SnCdZnO3 (P-3m1)
functional: SevenNet-l3i5 (machine-learned potential)
elastic modulus C44: 24.69 GPa
Poisson's ratio (Voigt–Reuss–Hill average): 0.426
speed of sound (longitudinal, polycrystalline): 4.647 km/s
polycrystalline shear wave velocity: 1.670 km/s
θ_D from the mean sound velocity: 238.5 K

CuHf2Sb3 (P-4m2)
functional: DFT-HSE06
calculated band gap: 0.00 eV

PdCo8 (I4/mmm)
functional: HISS
volume: 12.6 Å3/atom

rocksaline MgMoN2, (10-10) biaxial strain, ε = -1.5%
functional: DFT-r2SCAN
strain energy: 8.696 meV atom⁻¹
average of the two in-plane principal stresses (tension taken as positive): -9.540 GPa

CsRbCa2Sb2 (P4mm)
functional: BLYP
bulk modulus B_0: 15 GPa

ringwoodite (magnesium orthosilicate), under uniaxial strain of -1.5% in the [111] direction
functional: DFT-HSE06
calculated lowest direct band-gap energy E_dir: 7.094 eV
experiment: unstrained Mg2SiO4 (forsterite, Pnma): band gap = 8.7 eV (300 K, normal-incidence specular reflectance)

CdBe2S2Se (Imm2), under uniaxial strain of +1.6% in the [100] direction
functional: DFT-PBEsol
volume: 18.0 Å3/atom

AuCu2PS4 (I-42m)
functional: DFT-HSE06
density ρ: 5.391 g/cm³
average distance from each atom to its closest neighbor: 2.189 Å
cell parameter a: 5.444 Å
cell length c: 10.04 Å
mean distance between the gold site and the 4 closest atoms: 2.520 Å

Cd4TeS3 (P-43m)
functional: PET-OMAD-S (machine-learned potential)
ΔE_f: -0.54 eV per atom

Ba2SrIn (P4mm)
functional: DFT-HSE06
density of states within about 0.2 eV of the Fermi energy: 0.983 states/eV per atom
⟨v_F⟩: 2.855 10⁵ m/s
G_VRH: 7.33 GPa
E_Hill: 18.54 GPa
elastic modulus C11: 22.11 GPa
elastic modulus C12: 8.20 GPa

MgMoAu2 (P4/mmm)
functional: PBEsol+DMFT
max. long-lived d moment (PM state): 0.232 Bohr magnetons
largest unscreened (instantaneous) d-shell local moment: 1.852 Bohr magnetons
quasiparticle mass enhancement: 1.137

Sr2Ag8ZnHg (P-6m2)
functional: DFT-HSE06
volume: 22.4 Å3/atom